r2SCAN run on Fe2 Ga1 Si1 (Pm-3m, No. 221) finished: electric field gradient (EFG) V_zz at iron nuclei = 0.16 ×10²¹ V/m², iron electric field gradient (EFG) asymmetry parameter = 0.00
r2SCAN+rVV10 run on Ba2 Ga1 Mn1 Te5 (Cmc2_1, No. 36) finished: electric field gradient (EFG) V_zz at manganese nuclei = 1.94 ×10²¹ V/m², manganese electric field gradient (EFG) asymmetry parameter = 0.75, Mn NQCC (absolute value) = 15.5 MHz, highest NQR transition frequency for Mn = 4.26 MHz, electric field gradient (EFG) V_zz at gallium nuclei = 3.22 ×10²¹ V/m², gallium electric field gradient (EFG) asymmetry parameter = 0.69
r2SCAN run on Mg2 Pd1 Pt2 Sc2 Zn1 (P-4m2, No. 115) finished: electric field gradient (EFG) V_zz at zinc nuclei = 0.18 ×10²¹ V/m², zinc electric field gradient (EFG) asymmetry parameter = 0.00, Zn NQCC (absolute value) = 0.518 MHz, highest NQR transition frequency for Zn = 0.155 MHz
r2SCAN+rVV10 run on Cu1 La3 Se7 Si1 (P6_3, No. 173) finished: electric field gradient (EFG) V_zz at lanthanum nuclei = -7.73 ×10²¹ V/m², lanthanum electric field gradient (EFG) asymmetry parameter = 0.81, La NQCC (absolute value) = 38.5 MHz, highest NQR transition frequency for La = 7.67 MHz, electric field gradient (EFG) V_zz at copper nuclei = 6.98 ×10²¹ V/m², copper electric field gradient (EFG) asymmetry parameter = 0.00
r2SCAN+rVV10 run on C16H12FIO2S (P-1, No. 2) finished: electric field gradient (EFG) V_zz at sulfur nuclei = -19.6 ×10²¹ V/m², sulfur electric field gradient (EFG) asymmetry parameter = 0.17, S NQCC (absolute value) = 32.9 MHz, highest NQR transition frequency for S = 16.5 MHz, electric field gradient (EFG) V_zz at iodine nuclei = 106 ×10²¹ V/m², iodine electric field gradient (EFG) asymmetry parameter = 0.09
r2SCAN run on F7 K2 Te1 (C2/c, No. 15) finished: electric field gradient (EFG) V_zz at potassium nuclei = 1.50 ×10²¹ V/m², potassium electric field gradient (EFG) asymmetry parameter = 0.67, K NQCC (absolute value) = 2.18 MHz, highest NQR transition frequency for K = 1.17 MHz, electric field gradient (EFG) V_zz at tellurium nuclei = 4.07 ×10²¹ V/m², tellurium electric field gradient (EFG) asymmetry parameter = 0.48
r2SCAN run on Al2 Au2 Mg1 (Pmmn, No. 59) finished: electric field gradient (EFG) V_zz at magnesium nuclei = 0.80 ×10²¹ V/m², magnesium electric field gradient (EFG) asymmetry parameter = 0.93, Mg NQCC (absolute value) = 3.86 MHz, highest NQR transition frequency for Mg = 1.03 MHz
r2SCAN run on As4 Ca2 Co1 Ni3 (P-4m2, No. 115) finished: electric field gradient (EFG) V_zz at calcium nuclei = 0.43 ×10²¹ V/m², calcium electric field gradient (EFG) asymmetry parameter = 0.37, Ca NQCC (absolute value) = 0.423 MHz, highest NQR transition frequency for Ca = 0.089 MHz, electric field gradient (EFG) V_zz at cobalt nuclei = -4.69 ×10²¹ V/m², cobalt electric field gradient (EFG) asymmetry parameter = 0.00
r2SCAN+rVV10 run on I1 O1 Tl3 (P6_3/mmc, No. 194) finished: electric field gradient (EFG) V_zz at thallium nuclei = -22.0 ×10²¹ V/m², thallium electric field gradient (EFG) asymmetry parameter = 0.94, electric field gradient (EFG) V_zz at oxygen nuclei = -1.00 ×10²¹ V/m², oxygen electric field gradient (EFG) asymmetry parameter = 0.00, O NQCC (absolute value) = 0.618 MHz, highest NQR transition frequency for O = 0.186 MHz
r2SCAN run on copper arsenate (P-1, No. 2) finished: electric field gradient (EFG) V_zz at arsenic nuclei = -7.02 ×10²¹ V/m², arsenic electric field gradient (EFG) asymmetry parameter = 0.64, As NQCC (absolute value) = 52.8 MHz, highest NQR transition frequency for As = 28.2 MHz
r2SCAN run on LaScMnGe2 (I-4m2) finished: electric field gradient (EFG) V_zz at lanthanum nuclei = -2.10 ×10²¹ V/m², lanthanum electric field gradient (EFG) asymmetry parameter = 0.00, La NQCC (absolute value) = 10.5 MHz, highest NQR transition frequency for La = 2.24 MHz, electric field gradient (EFG) V_zz at scandium nuclei = -1.12 ×10²¹ V/m², scandium electric field gradient (EFG) asymmetry parameter = 0.00
r2SCAN run on Hf1 In2 Li2 Pd2 Sc1 (P-4m2, No. 115) finished: electric field gradient (EFG) V_zz at palladium nuclei = -1.11 ×10²¹ V/m², palladium electric field gradient (EFG) asymmetry parameter = 0.71, Pd NQCC (absolute value) = 17.7 MHz, highest NQR transition frequency for Pd = 4.92 MHz
r2SCAN run on As2 Ca1 Ce1 Pt2 (P-3m1, No. 164) finished: electric field gradient (EFG) V_zz at calcium nuclei = -0.37 ×10²¹ V/m², calcium electric field gradient (EFG) asymmetry parameter = 0.00, Ca NQCC (absolute value) = 0.368 MHz, highest NQR transition frequency for Ca = 0.079 MHz, electric field gradient (EFG) V_zz at arsenic nuclei = -11.8 ×10²¹ V/m², arsenic electric field gradient (EFG) asymmetry parameter = 0.00
r2SCAN+rVV10 run on At1 Br4 Rb1 (C2/c, No. 15) finished: electric field gradient (EFG) V_zz at rubidium nuclei = 2.20 ×10²¹ V/m², rubidium electric field gradient (EFG) asymmetry parameter = 0.75, Rb NQCC (absolute value) = 7.10 MHz, highest NQR transition frequency for Rb = 3.87 MHz, electric field gradient (EFG) V_zz at astatine nuclei = -359 ×10²¹ V/m², astatine electric field gradient (EFG) asymmetry parameter = 0.01
r2SCAN+rVV10 run on zirconium trichloride (C2/m, No. 12) finished: electric field gradient (EFG) V_zz at zirconium nuclei = 6.58 ×10²¹ V/m², zirconium electric field gradient (EFG) asymmetry parameter = 0.28, Zr NQCC (absolute value) = 28.0 MHz, highest NQR transition frequency for Zr = 8.27 MHz
r2SCAN run on In4 Lu5 Ni2 (Pbam, No. 55) finished: electric field gradient (EFG) V_zz at nickel nuclei = 4.25 ×10²¹ V/m², nickel electric field gradient (EFG) asymmetry parameter = 0.33, Ni NQCC (absolute value) = 16.6 MHz, highest NQR transition frequency for Ni = 8.47 MHz
r2SCAN+rVV10 run on At2 In1 Tl1 (R-3m, No. 166) finished: electric field gradient (EFG) V_zz at astatine nuclei = -0.115 ×10²¹ V/m², astatine electric field gradient (EFG) asymmetry parameter = 0.00
r2SCAN+U+rVV10 run on CsYCoBr6 (C2) finished: electric field gradient (EFG) V_zz at cobalt nuclei = 7.54 ×10²¹ V/m², cobalt electric field gradient (EFG) asymmetry parameter = 0.23, Co NQCC (absolute value) = 76.6 MHz, highest NQR transition frequency for Co = 16.3 MHz
r2SCAN+U run on Ba1 Cs4 Np3 O12 (Im-3m, No. 229) finished: electric field gradient (EFG) V_zz at cesium nuclei = 12.6 ×10²¹ V/m², cesium electric field gradient (EFG) asymmetry parameter = 0.00, Cs NQCC (absolute value) = 1.04 MHz, highest NQR transition frequency for Cs = 0.223 MHz, electric field gradient (EFG) V_zz at barium nuclei = 0.00 ×10²¹ V/m²
r2SCAN run on Al2 Mn1 Nb6 (P-62m, No. 189) finished: electric field gradient (EFG) V_zz at manganese nuclei = 5.77 ×10²¹ V/m², manganese electric field gradient (EFG) asymmetry parameter = 0.00, Mn NQCC (absolute value) = 46.0 MHz, highest NQR transition frequency for Mn = 13.8 MHz, electric field gradient (EFG) V_zz at aluminum nuclei = 2.37 ×10²¹ V/m², aluminum electric field gradient (EFG) asymmetry parameter = 0.00
r2SCAN run on Co1 Ge3 Y1 (Cmmm, No. 65) finished: electric field gradient (EFG) V_zz at yttrium nuclei = 2.16 ×10²¹ V/m², yttrium electric field gradient (EFG) asymmetry parameter = 0.62, electric field gradient (EFG) V_zz at cobalt nuclei = -3.04 ×10²¹ V/m², cobalt electric field gradient (EFG) asymmetry parameter = 0.24, Co NQCC (absolute value) = 30.9 MHz, highest NQR transition frequency for Co = 6.57 MHz
r2SCAN run on CaAu6Zn6 (Immm) finished: electric field gradient (EFG) V_zz at calcium nuclei = -0.38 ×10²¹ V/m², calcium electric field gradient (EFG) asymmetry parameter = 0.08, Ca NQCC (absolute value) = 0.375 MHz, highest NQR transition frequency for Ca = 0.080 MHz
r2SCAN run on K1 Mn1 O8 Tc2 (P-3m1, No. 164) finished: electric field gradient (EFG) V_zz at potassium nuclei = -2.71 ×10²¹ V/m², potassium electric field gradient (EFG) asymmetry parameter = 0.00, K NQCC (absolute value) = 3.95 MHz, highest NQR transition frequency for K = 1.97 MHz, electric field gradient (EFG) V_zz at manganese nuclei = -0.34 ×10²¹ V/m², manganese electric field gradient (EFG) asymmetry parameter = 0.00
r2SCAN+U run on La1 Li1 Np1 O5 (C2/c, No. 15) finished: electric field gradient (EFG) V_zz at lithium nuclei = 0.099 ×10²¹ V/m², lithium electric field gradient (EFG) asymmetry parameter = 0.47, Li NQCC (absolute value) = 0.096 MHz, highest NQR transition frequency for Li = 0.050 MHz, electric field gradient (EFG) V_zz at lanthanum nuclei = 33.5 ×10²¹ V/m², lanthanum electric field gradient (EFG) asymmetry parameter = 0.23